Calculated properties

adsorbate-free Ru(0001) surface, ordered monolayer of the phosphonic acid C12H11O3P (R-PO(OH)2 → RPO3H* + ½ H2, R = biphenyl-4-yl), coverage 4.54 molecules nm⁻², 2 per surface cell by rev-vdW-DF2 (remark: this kind of calculation missed its lab check) => SAM thickness (uncoated surface's top atom to molecules' top atom, H atoms excluded) 11.5 Å
bare Cu(111), ordered monolayer of the thiol C7H8S (R-SH → RS* + ½ H2, R = benzyl), 4.55 molecules per nm², 2 per cell by rev-vdW-DF2 (remark: this kind of calculation missed its lab check; without the metal adatoms that real thiolates bind) => SAM thickness (uncoated surface's top atom to molecules' top atom, H atoms excluded) 7.1 Å
adsorbate-free W(110) surface, ordered monolayer of the alkyne C12H5F17 (R-C≡CH → RCC* + ½ H2, R = 1H,1H,2H,2H-perfluorodecyl), coverage 3.54 molecules nm⁻², 1 per surface cell by rev-vdW-DF2 (remark: this kind of calculation missed its lab check) => SAM thickness (uncoated surface's top atom to molecules' top atom, H atoms excluded) 14.1 Å